Calculated properties

As5SbS4Te5 [P3m1] was studied in r2SCAN+D3(BJ), where its volume per atom equals 25 Å³ per atom.